Formula; Space group; System; Theory; Remark; Isotropic ⁵⁵Mn hyperfine coupling a [MHz]; Axial ⁵⁵Mn hyperfine coupling b (A∥ = a + 2b) [MHz]
baddeleyite (ZrO2); -; point defect Mn_Zr, charge +1, spin 2, about C1 symmetry, nucleus: Mn with 6 O at 1.83 to 2.05 Å, part of the defect and with the most spin; DFT-HSE06; "transition-metal guests' couplings missed their lab check; the orbital term is left out, and may be large"; -98.6; 6.06
wurtzite GaN; -; Sn_Ga–Mn_Ga, charge +1, spin 2, about C1 symmetry, nucleus: Mn with 4 N at 1.94 to 2.06 Å, part of the defect and with the most spin; r2SCAN on HSE06 geometries; "transition-metal guests' couplings missed their lab check; the orbital term is left out, and may be large"; -66.1; 22.1
diamond cubic Si; Fd-3m, No. 227; Mn_i–Ga_Si, charge 0, spin 2, about Cs symmetry, nucleus: Mn with 9 Si at 2.45 to 2.80 Å and 1 Ga at 2.49 Å, part of the defect and with the most spin; DD-PBE0 on HSE06 geometries; "transition-metal guests' couplings missed their lab check; the orbital term is left out, and may be large"; -90.1; -11.8